Calculated properties

tetragonal beryllium tungstate (100) (#82), against: GaAs | band alignment in G0W0 (on r2SCAN's bands) | ionisation energy by G0W0: 10.69 eV | electron affinity by G0W0: 2.72 eV | barrier for electrons from GaAs by G0W0: 1.44 eV | barrier for holes from GaAs by G0W0: 4.96 eV | limiting barrier from GaAs by G0W0: 1.44 eV
TlGaF6 (R-3), (01-12) surface | band alignment in G0W0 (on r2SCAN's bands) | ionisation energy by G0W0: 12.90 eV | electron affinity by G0W0 at the most stable face: 6.74 eV
monoclinic PbGeS2 (001) (#4) | band alignment in G0W0 (on r2SCAN's bands) | ionisation energy by G0W0: 5.03 eV | electron affinity by G0W0 at the most stable face: 3.40 eV
tetragonal scheelite BVO (001) | band alignment in G0W0 (on r2SCAN's bands) | ionisation energy by G0W0: 8.07 eV | electron affinity by G0W0 at the most stable face: 4.62 eV
CdI2-type magnesium iodide (0001) (#164) | band alignment in G0W0 (on r2SCAN's bands) | ionisation energy by G0W0: 8.02 eV | electron affinity by G0W0 at the most stable face: 2.32 eV
tetragonal Tl3AlSe4 (110) (#121) | band alignment in G0W0 (on r2SCAN's bands) | ionisation energy by G0W0: 5.27 eV | electron affinity by G0W0 at the most stable face: 3.66 eV
tetragonal TlBi2O4Cl (001) (#123) | band alignment in G0W0 (on r2SCAN's bands) | ionisation energy by G0W0: 7.58 eV | electron affinity by G0W0 at the most stable face: 5.17 eV
CaMg2Cl6 (P-31m), (0001) surface | band alignment in G0W0 (on r2SCAN's bands) | ionisation energy by G0W0: 10.23 eV | electron affinity by G0W0 at the most stable face: 1.62 eV